- CaPd2Si2 (I4/mmm): MACE-MPA-0 (machine-learned potential) formation energy from the elements -0.80 eV atom⁻¹
- Ge2SSe (Pmn21), +1.6% biaxial strain in the (010) plane: rev-vdW-DF2 lattice parameter a 3.850 Å, lattice constant b 10.74 Å, unit-cell parameter c 4.423 Å, mass density 4.656 g cm⁻³, mean distance to the closest neighbouring atom 2.516 Å, d_min(S–first shell) 2.441 Å
- Ge3 Se3 Sn2 Te2 (R3m), +2.4% axial strain along [010] at fixed cross-section: PBEsol mean distance to the closest neighbouring atom 2.828 Å, d_min(Sn–first shell) 2.849 Å, d_max from Sn to its first coordination shell 3.161 Å
- ordered WSe1.5Te0.5 (P3m1), -1% (0001) biaxial strain: PBE+D3(BJ) (0001) out-of-plane strain 0.401 %
- NbMo intermetallic (Cmmm): MACE-MPA-0 (machine-learned potential) V/N 16.8 Å3/atom
- NbTe2 (niobium telluride) (R3m): r2SCAN+rVV10 N(E) within ~0.2 eV of EF 0.913 states/eV per atom, mean Fermi velocity ⟨vF⟩ 2.615 10⁵ m/s
- HfZr2Se6 (hafnium zirconium selenide), nanosheet: BLYP calculated smallest direct gap 1.150 eV
- TiSi2N4 (Cc): PBE average of the 4 shortest interatomic distances from the Ti site 1.916 Å
- TiFe intermetallic (Pm-3m): EAM (force field) bulk modulus 141 GPa
- Zr2TiNbC2Si2 (Pmm2), +1.6% biaxial strain in the (010) plane, other dimensions held: MACE-MPA-0 (machine-learned potential) E(ε) − E(0) 6.336 meV per atom, average in-plane stress (tensile positive) 3.984 GPa
- Li9 N1 P2 (R-3m): PBEsol (remark: without LO-TO splitting) top zone-centre optical mode 665 1/cm
- AgCoTi2F11 (silver cobalt titanium fluoride) (C2/m): PBE+U formation energy from the elements -3.10 eV atom⁻¹
- Mg3N2O8 (P21/c): PBE+D3 (remark: doubtful) reciprocal of the direction-averaged inverse hole effective mass 7.118 m₀
- C1 N1 Nb1 Ta1 (P3m1), +0.5% (0001) biaxial strain: PBE lattice parameter a 3.050 Å, unit-cell parameter c 5.483 Å, mass density 11.27 g cm⁻³, mean distance to the closest neighbouring atom 2.220 Å, d_min(C–first shell) 2.210 Å, d_max from C to its first coordination shell 2.214 Å
- As2 Ga4 N1 P1 (Amm2), Imm2 configuration, 50% heteroatomic pairs: SCAN (remark: doubtful: it includes the strain energy of another functional's geometry) energy relative to the Amm2 ordering -0.024 meV per atom
- Mo6TlTe8 (molybdenum thallium telluride) (R-3), same cell size and shape as Mo6TlSe8: vdW-DF-cx N(E) within ~0.4 eV of EF 0.411 states/eV per atom